Computed values

Na₂TiWO₆ in P4/mmm by LDA (remark: doubtful: it includes the strain energy of another functional's geometry) => formation energy -2.67 eV/atom
SiC (silicon carbide) in P-6m2 by optB88-vdW (remark: doubtful: it includes the strain energy of another functional's geometry) => formation energy 1.17 eV/atom; vs experimental value: SiC (phase not stated): formation enthalpy -65.3 kJ/mol (298 K, marked uncertain)